monoclinic Cr₈Ni [C2/m, #12] was studied in r²SCAN (remark: doubtful: the cells may differ in a second way, such as a distortion that only some of them made, so their differences needn't come from the stated change), where its unit-cell edge length a equals 8.888 Å.
Within r²SCAN, a (10-11) film of MgSnP (about 8 Å thick (on the ordered crystal's own axes), with Pb for the outermost Sn) is found to have a DOS within ~0.2 eV of EF of 0.474 states/eV per atom.
Bi substituting for Zr in MgZr3N [Pm-3m] (1 in 24) was studied in r²SCAN, where its unit-cell edge length a equals 4.536 Å, its average distance from the dopant site to its 2 nearest neighbors equals 2.410 Å and its per-atom volume change ΔV/V0 equals 1.162 %.
Zr2I5Cl [Amm2] was studied in CAM-B3LYP, where its calculated energy gap between occupied and unoccupied states equals 3.744 eV.
Within r²SCAN, the (10-10) surface of LaCoZn [P-62m] (6.1 Å film) (remark: doubtful) is found to have a DOS within ~0.2 eV of EF of 0.673 states/eV per atom.
trigonal Ca₉Bi₃N₂ [P-3m1, #164] was studied in LDA, where its DOS within ~0.4 eV of EF equals 0.380 states/eV per atom.
The (10-10) surface of ScOsGe [P-62m] (12.0 Å film) was studied in HSEsol, where its DOS within ~0.2 eV of EF equals 0.277 states/eV per atom.
hexagonal NbCr₆Ge₆ [P6/mmm, #191] was studied in r²SCAN, where its unit-cell edge length a equals 4.967 Å, its c equals 8.235 Å, its mass per unit volume equals 7.934 g/cm³, its mean NN distance equals 2.531 Å and its average distance from Ge to its 6 nearest neighbors equals 2.536 Å.
Within PET-OMat-S (machine-learned potential), hexagonal Zr₃PtPd₂Zn₃ [P-62m, #189] is found to have a second-order elastic constant C44 of 48.20 GPa, a Hill-averaged Poisson ratio of 0.358, a polycrystalline longitudinal sound velocity of 4.438 km s⁻¹, a transverse sound velocity vt of the polycrystalline aggregate of 2.089 km s⁻¹ and a Debye temperature (elastic) of 268.8 K.
Within r²SCAN, C substituting for P in Ba4GeP [P4/mmm] (1 in 4) is found to have a DOS within ~0.4 eV of EF of 0.492 states/eV per atom.
a (100)-oriented orthorhombic BaCaGe surface [Pnma, #62] (4.2 Å slab) was studied in PBEsol, where its calculated energy band gap equals 0.21 eV.
Within PBEsol, tetragonal Sc₃Pt₂In [P4/mmm, #123] (remark: without LO-TO splitting) is found to have a highest optical phonon frequency at Γ of 279 cm-1.
a (100)-oriented tetragonal LaSb₂ surface [P4/nmm, #129] (13.6 Å slab) was studied in PBEsol, where its mean NN distance equals 3.131 Å, its film thickness (nucleus to nucleus) equals 11.61 Å and its closest atom–atom distance equals 2.993 Å.
Sc6Zn5Si [Cmmm] was studied in PBEsol, where its compression modulus equals 87 GPa.
tetragonal V₂RhPd₂ [I4/mmm, #139] was studied in PBEsol, where its minimum optical phonon frequency ω_min at the Γ point (imaginary modes negative) equals 98.40 cm-1.
A substitutional Ca atom in body-centered cubic Au (1 out of 32) was studied in r²SCAN, where its DOS within ~0.4 eV of EF equals 0.263 states/eV per atom.